[HSE06] tetragonal AgPd5Se in P4/mmm, tetragonal: formation energy = -0.26 eV per atom
[MACE-MPA-0+D3(BJ) (machine-learned potential)] InGa2Al3As6 in P3m1: volume = 23.8 Å³ per atom
[PBEsol] neptunium triiodide, sheet: lattice constant a = 4.143 Å, lattice constant b = 9.735 Å, mean distance to the nearest neighbour = 3.121 Å, height between the outermost atoms = 4.947 Å
[r2SCAN] Ta3Nb2WC6 in P3m1: density = 12.32 g/cm³, mean distance to the nearest neighbour = 2.218 Å, lattice constant a = 3.151 Å, lattice constant c = 15.43 Å, mean distance from the W site to its 6 nearest neighbours = 2.202 Å
[B1WC] HgZnTe2 in P3m1: theoretical smallest direct gap = 0.664 eV
[r2SCAN] Hg4SSe2Te in I-42m: theoretical band gap = 0.00 eV
[HSE06] AuInGeSe2S2 in C2, -1.6% uniaxial strain along [100]: volume = 24.6 Å³ per atom
[r2SCAN] tetragonal Al2SSe2 in I41md, tetragonal, ε = -3.6% along [110], all other strain components zero: hole mass (harmonic mean over directions) = 0.621 m_e, energy relative to the unstrained cell = 5.632 meV/atom, uniaxial stress, positive in tension = -1.731 GPa
[HSE06] orthorhombic CoNi4PdPt2Si4 in Amm2, orthorhombic, (001) biaxial strain, ε∥ = +1%, ε⊥ = 0: theoretical band gap = 0.00 eV
[r2SCAN+SOC] In3GaN3Sb in Amm2: density of states within about 0.2 eV of the Fermi level = 0.104 states/eV per atom
[r2SCAN] IrCr2BiO8 in Cmmm (remark: doubtful): density of states within about 0.4 eV of the Fermi level = 0.216 states/eV per atom, spin polarisation near the Fermi level = 77.85 %, largest spin moment on one atom = 2.636 μB
[r2SCAN] triclinic Co6Fe4Pd5Pt in P-1, triclinic: net magnetic moment = 1.59 μB per atom
[LDA] cubic La3MgO in Pm-3m, cubic, pressure: 0.5 GPa: theoretical band gap = 0.00 eV
[AM05] Ni3AgCu4In4 in P3m1: density of states within about 0.4 eV of the Fermi level = 0.459 states/eV per atom
[PBEsol] C15 Co2Nb, ε = +3% along [001], all other strain components zero: theoretical band gap = 0.00 eV [observed: unstrained Co2Nb (MgCu2 type, Fd-3m): band gap = 0 eV (a metal, no gap)]
[PET-OMat-S (machine-learned potential)] Hg4ZnSeTe4 in R3m: formation energy = -0.21 eV per atom
[LDA] monoclinic molybdenum pentafluoride in C2/m, monoclinic: net magnetic moment = 0.17 μB per atom
[r2SCAN] InAl2B2BiSb4 in Imm2: density = 5.703 g/cm³, mean distance to the nearest neighbour = 2.467 Å, lattice constant a = 4.124 Å, lattice constant b = 21.45 Å, lattice constant c = 5.836 Å, mean distance from the Bi site to its 4 nearest neighbours = 2.760 Å
[SevenNet-0 (machine-learned potential)] tetragonal AgCuHgSnTe4 in I-4, tetragonal: shear modulus (Hill average) = 8.74 GPa, Young's modulus (Hill average) = 24.45 GPa, elastic constant C11 = 49.27 GPa, elastic constant C12 = 37.62 GPa, elastic constant C13 = 36.25 GPa, elastic constant C33 = 45.34 GPa
[SCAN] tetragonal BaNiP2V in I-4m2, tetragonal: net magnetic moment = 0.21 μB per atom
[LDA] orthorhombic Al8Co2Ni2RuW3 in Fmmm, orthorhombic (remark: doubtful: it includes the strain energy of another functional's geometry): formation energy = -0.32 eV per atom
[r2SCAN] TaMo2 in Cmmm, on the lattice of TaNb2: mean distance to the nearest neighbour = 2.842 Å, mean distance from the Mo site to its 8 nearest neighbours = 2.857 Å
[rev-vdW-DF2] PbSnS2 in Amm2: formation energy = -0.63 eV per atom
[mBJ] rhombohedral Al2O6SrZr in R32, rhombohedral: mean electron effective mass = 1.54 electron masses
[HSE06+D3] triclinic C7H6FN3O4S2 in P1, triclinic, (001) biaxial strain, ε∥ = +2.4%, ε⊥ = 0: theoretical band gap = 4.67 eV
[PBEsol+DMFT] monoclinic AuCo2In3Ni4 in Pm, monoclinic: theoretical band gap = 0.00 eV
[r2SCAN+rVV10] orthorhombic PZT 50/50 in Pmm2, orthorhombic, (001) biaxial strain, ε∥ = +1.5%, ε⊥ = 0 (remark: doubtful): hole mass (harmonic mean over directions) = 0.577 m_e
[HSE06] tetragonal CdGa2Ti in P4/mmm, tetragonal: formation energy = -0.24 eV per atom
[LDA] monoclinic AuF6GaNa2 in C2/m, monoclinic (remark: doubtful): hole mass (harmonic mean over directions) = 3.930 m_e
[vdW-DF-cx] tetragonal yttrium pyrogermanate (remark: doubtful: it includes the strain energy of another functional's geometry): formation energy = -2.72 eV per atom
[SevenNet-l3i5 (machine-learned potential)] tetragonal Al3MnRu2 in P4/mmm, tetragonal: shear modulus (Hill average) = 52.83 GPa, Young's modulus (Hill average) = 137.9 GPa, elastic constant C11 = 221.1 GPa, elastic constant C12 = 95.23 GPa, elastic constant C13 = 78.94 GPa, elastic constant C33 = 143.2 GPa
[r2SCAN] orthorhombic Au3InSb2 in Cmcm, orthorhombic, ε = +2% along [100], all other strain components zero: reflectance at 589 nm = 77.92 %, refractive index at 589 nm = 1.785, extinction coefficient at 589 nm = 4.957, refractive index at 193 nm = 0.989, extinction coefficient at 193 nm = 1.844